DFT results

Ag2 Br6 Te1 (space group R$\bar{3}$)
functional: vdW-DF-cx
volume per atom: 27.6 Å^3/atom

In1 Ni1 Y1 (space group P$\bar{6}$2m), biaxially strained by +2% in the (10$\bar{1}$0) plane
functional: GGA-PBEsol
volume per atom: 19.8 Å^3/atom

B6 Ta5 Zr1 (space group C2/m)
functional: PET-MAD-S 1.6 (machine-learned potential)
volume per atom: 12.6 Å^3/atom

Ca1 F6 In1 Na1 (space group P3)
functional: r²SCAN
volume per atom: 11.6 Å^3/atom

As1 Sb2 Se1 Y4 (space group P2/m)
functional: r²SCAN
volume per atom: 27.0 Å^3/atom

CH$_{4}$ (space group I$\bar{4}$3m), external pressure of 1 GPa
functional: PET-MAD-S 1.6+D3(BJ) (machine-learned potential)
volume per atom: 8.0 Å^3/atom

Al3 Pd7 (space group C2/m), biaxially strained by -2.4% in the (010) plane
functional: HSE
volume per atom: 14.1 Å^3/atom

As2 Cd1 Pb1 (space group I$\bar{4}$2d)
functional: r²SCAN
volume per atom: 30.0 Å^3/atom

Ni12 Si7 V2 (space group P$\bar{3}$)
functional: GGA-PBEsol
volume per atom: 11.5 Å^3/atom

Pt3 Rh1 (space group Pm$\bar{3}$m), biaxially strained by +1.2% in the (001) plane
functional: LAK
volume per atom: 15.8 Å^3/atom

cubic double perovskite ScPb$_{2}$TaO$_{6}$
functional: BEEF-vdW
volume per atom: 13.9 Å^3/atom

C4 Cr1 Hf1 Ta2 (space group C2/m)
functional: MACE-MPA-0 (machine-learned potential)
volume per atom: 10.9 Å^3/atom

PbCdTe2 (space group Amm2)
functional: r2SCAN+rVV10
volume per atom: 32.2 Å^3/atom

Ir1 Ni1 (space group Pm$\bar{3}$m)
functional: LDA
volume per atom: 12.0 Å^3/atom

Pt5 S1 Se8 Te1 (space group P3m1), biaxially strained by +2.25% in the (0001) plane
functional: r2SCAN+D3(BJ)
volume per atom: 20.9 Å^3/atom

Cl2 I2 K2 Mg1 (space group I4/mmm), external pressure of 1 GPa
functional: r²SCAN
volume per atom: 30.6 Å^3/atom

Al2 Co3 Cu1 (space group P3m1)
functional: r²SCAN
remark: doubtful
volume per atom: 12.1 Å^3/atom

O1 S1 Y2 Zr6 (space group Fm$\bar{3}$m)
functional: SevenNet-0 (machine-learned potential)
volume per atom: 21.1 Å^3/atom

La3 Mg3 Pd2 Ru1 (space group P$\bar{6}$2m)
functional: GGA-PBEsol
volume per atom: 22.7 Å^3/atom

C16Cl8N2 (space group P-1)
functional: r2SCAN+D3(BJ)
volume per atom: 15.8 Å^3/atom

LaGaWO6 (space group P312)
functional: HSE
volume per atom: 13.2 Å^3/atom

Ag5 Pd5 Sn2 (space group Pmm2), Pmm2 configuration, 58% heteroatomic pairs
functional: MACE-MPA-0 (machine-learned potential)
volume per atom: 17.4 Å^3/atom

Al4 As5 Bi1 In2 (space group P3m1), biaxially strained by -1.5% in the (0001) plane
functional: MACE-MPA-0 (machine-learned potential)
volume per atom: 26.3 Å^3/atom

Cr3 Sb2 V3 (space group R32), external pressure of 5 GPa
functional: PET-MAD-S 1.6 (machine-learned potential)
volume per atom: 13.7 Å^3/atom

Cr1 P1 V1 (space group P$\bar{3}$1m)
functional: GGA-PBEsol
volume per atom: 13.7 Å^3/atom

Si1 Ta1 Ti1 (space group P4/nmm)
functional: r²SCAN
volume per atom: 16.5 Å^3/atom

Ag1 Cl6 Cs2 Ir1 (space group Fm$\bar{3}$m)
functional: HSE
volume per atom: 27.3 Å^3/atom

Ba2AgLiTe2F2 (space group P-4m2)
functional: GGA-PBEsol
volume per atom: 23.8 Å^3/atom

As1 Cd2 Cs4 Mg2 Sb3 (space group Fmm2), external pressure of 1 GPa
functional: r²SCAN
volume per atom: 34.0 Å^3/atom

GdNi4Ga2Al (space group R-3m)
functional: HISS
volume per atom: 14.3 Å^3/atom

Ge1 Sb2 Se4 (space group I$\bar{4}$m2)
functional: GGA-PBEsol
volume per atom: 25.4 Å^3/atom

PbGeBr4 (space group C2/m)
functional: r2SCAN+rVV10
volume per atom: 32.2 Å^3/atom